{"compound": "near-interfacial O_i defect in an a-ZrO2/a-Al2O3 stack", "system": "in a-ZrO2, 4.3 Å from interface 1, nearest neighbours 1 O + 2 Zr (q = +2) and 3 Zr (q = -2)", "method": "r2SCAN meta-GGA", "remark": "one site in one model; a metastable level in HSE06; the glass itself may hold the carrier; its depth differs with its charge; the same calculation in HSE06 missed its lab check", "thermodynamic transition level ε(+1/0) relative to the valence band maximum of amorphous ZrO2 [eV]": 0.22, "thermodynamic transition level ε(-1/-2) relative to the valence band maximum of amorphous ZrO2 [eV]": 0.81}
{"compound": "(101)-oriented α-cristobalite SiO2 with a single-silanol surface concentration of 4.9 × 10¹⁴ cm⁻²", "system": "C atom (in C10H10LaO3; bonded to H and 2 C; C-C 1.38 to 1.42 Å) of the adsorbed product of the step O-La(C5H5)2* + O3 → O-La(C5H5)(C5H5O3)* (earlier: LaCp3 binds at O-H and loses Cp as CpH), adsorption density 0.61 nm⁻²", "method": "HSE06 ΔSCF on r²SCAN+rVV10 geometries", "remark": "not checked against measurements; the product may have lower forms; less sure, as electrons probably drifted into a level that the hole pulls down", "core-level C 1s binding-energy shift (relative to C bonded to H, 2 C and La in gaseous LaCp3) [eV]": 0.40}
{"compound": "zincblende SiGe", "system": "V_Si-O_i pair, ordered alloy, total magnetic moment 1 μB for q = -1 and 0 μB for q = -2", "method": "r2SCAN meta-GGA", "remark": "the same atoms are lower as another defect; such values missed their lab check", "Franck–Condon energy EFC in final charge state -1, from the ground-state geometry of initial charge state -2 [eV]": 0.12, "Huang–Rhys S of the final charge state -1 after a vertical transition at the geometry of charge state -2": 8.5, "effective vibrational energy ħΩ of the charge -1 state along the -1/-2 configuration coordinate [meV]": 15, "Franck–Condon energy EFC in final charge state -2, from the ground-state geometry of initial charge state -1 [eV]": 0.13, "Huang–Rhys S of the final charge state -2 after a vertical transition at the geometry of charge state -1": 8.6, "effective vibrational energy ħΩ of the charge -2 state along the -1/-2 configuration coordinate [meV]": 15}
{"compound": "clean 2×1-reconstructed Si(001) surface", "system": "band of the bend of H bonded to Si and Sn (the higher in wavenumber of 2 such; one mode per cell) at the reacting site after the step SnH4(g) → SnH3* + H* (at neighbouring atoms of two dimers in one row (bare Si and bare Ge)), computational cell 2.4 nm² in area", "method": "r²SCAN+rVV10", "remark": "not checked against measurements; the product may have lower forms", "surface-normal component of the infrared intensity per cell [km/mol]": 0.5}